Calculated properties

chromium carbodiimide (Cr₂(CN₂)₃) in R3̄c, compare: mixture
functional: DFT-LDA
volume V calculated within the local density approximation (LDA): 10.44 Å3/atom
LDA formation energy: -0.202 eV/atom
maximum local magnetic moment (LDA): 2.30 μB